With GGA-PBEsol, we obtain for Ca$_{3}$InNSb$_{2}$ (space group Immm, orthorhombic) an E$_{f}$ of -0.84 eV per atom.
Calculations on LaSc$_{4}$Ga$_{5}$ (space group P4/mmm, tetragonal) with HSE (remark: doubtful: it includes the strain energy of another functional's geometry) yield an E$_{f}$ of -0.63 eV per atom.
Calculations on PtPd2Cu (space group P4/mmm) with LDA yield an E$_{f}$ of -0.07 eV per atom.
With rMS-RPBEl, we obtain for BaMn$_{2}$PBi (space group I4mm, tetragonal) (remark: not the ground state; doubtful: it includes the strain energy of another functional's geometry) an E$_{f}$ of -0.37 eV per atom.
With r²SCAN, we obtain for Nb$_{3}$MnSi$_{2}$Sn$_{2}$ (space group P$\bar{6}$m2, hexagonal) an E$_{f}$ of -0.17 eV per atom.
With RPA@r²SCAN, we obtain for TaCu$_{2}$ (space group Immm, orthorhombic) an E$_{f}$ of 0.17 eV per atom.
Calculations on Au$_{2}$CdGeS$_{4}$ (space group Amm2, orthorhombic) with GGA-PBEsol yield an E$_{f}$ of -0.13 eV per atom.
With PET-OMat-S (machine-learned potential), we obtain for TiS$_{2}$ (space group C2/m, monoclinic) (remark: doubtful: it includes the strain energy of another functional's geometry) an E$_{f}$ of -1.12 eV per atom. Measurements on TiS2 (A (low-temperature solid), P-3m1) find a formation enthalpy of -407.1 kJ/mol (298 K).
Calculations on Re$_{4}$S$_{2}$Te$_{3}$Se$_{3}$ (space group Pm, monoclinic) with rVV10 yield an E$_{f}$ of -0.09 eV per atom.
With HSE, we obtain for Cs3RbK2As2 (space group P3m1) an E$_{f}$ of -0.33 eV per atom.
Calculations on Pt$_{3}$PdTe$_{8}$ (space group R$\bar{3}$m, rhombohedral) with r²SCAN+D3(BJ) yield an E$_{f}$ of -0.38 eV per atom.
Calculations on Hg$_{4}$AgAl$_{3}$ (space group P4/mmm, tetragonal) with AM05 yield an E$_{f}$ of -0.23 eV per atom.
With HSE, we obtain for RhPd$_{7}$ (space group Fm$\bar{3}$m, cubic) (remark: doubtful: it includes the strain energy of another functional's geometry) an E$_{f}$ of 0.04 eV per atom.
With r²SCAN, we obtain for LaZn$_{2}$GeO (space group Cmcm, orthorhombic) an E$_{f}$ of -1.10 eV per atom.
With HSE, we obtain for YIrAl (space group P-62m) (remark: doubtful: it includes the strain energy of another functional's geometry) an E$_{f}$ of -1.02 eV per atom.
With PET-OMat-S (machine-learned potential), we obtain for ThSi2-type YSi2 (space group I41/amd) an E$_{f}$ of -0.55 eV per atom.
Calculations on TaSe5 (space group Cmcm) with HSE06+D3(BJ) yield an E$_{f}$ of -0.41 eV per atom.
With HSE, we obtain for AgCu7 (space group Fm-3m) (remark: doubtful: it includes the strain energy of another functional's geometry) an E$_{f}$ of 0.06 eV per atom.
Calculations on LuVN$_{2}$ (space group P6$_{3}$/mmc, hexagonal) with HSE (remark: doubtful: it includes the strain energy of another functional's geometry) yield an E$_{f}$ of -1.39 eV per atom.
With revTPSS, we obtain for GaAl4AsSb4 (space group Imm2) (remark: doubtful: it includes the strain energy of another functional's geometry) an E$_{f}$ of -0.13 eV per atom.
Calculations on HfMnIrSn (space group F$\bar{4}$3m, cubic) with GGA-PBEsol yield an E$_{f}$ of -0.44 eV per atom.
With r²SCAN, we obtain for Hf$_{3}$TiRh$_{4}$Si$_{4}$ (space group Cm, monoclinic) an E$_{f}$ of -1.09 eV per atom.
With HSE, we obtain for Pd$_{2}$Ge$_{3}$ (space group P6$_{3}$/mmc, hexagonal) an E$_{f}$ of -0.33 eV per atom.
With GGA-PBEsol, we obtain for La$_{3}$AuO$_{6}$ (space group P2/m, monoclinic) an E$_{f}$ of -2.79 eV per atom.